Simulation summary

Ta2VC3 in C2/m by r²SCAN -> sizes of spin moments (with spin-orbit coupling, V) 0.83 μB
ScZn2Si in #123 by r²SCAN -> electrons per atom (filled shells, Sc 3d) 2.4, band centre from the Fermi level (filled shells, Sc 3d) -2.23 eV, electrons per atom (filled shells, Zn 3d) 10, band centre from the Fermi level (filled shells, Zn 3d) -7.67 eV, electrons per atom (filled shells, Si 3p) 3.5, band centre from the Fermi level (filled shells, Si 3p) -3.33 eV
EuI2·2H2O in #15 by r²SCAN -> magnetic moment 0.8 μB/atom
MoIr2 in #63 by r²SCAN -> states at the Fermi level per eV per atom of its element (Mo 4d) 0.50, states at the Fermi level per eV per atom of its element (Ir 5d) 0.65